Compound & Space group & Method & Near-Fermi-level density of states (DOS, window half-width ≈ 0.4 eV) [states/eV per atom] \\
\hline
GeSiZr3 & C2/m & rev-vdW-DF2 & 0.721 \\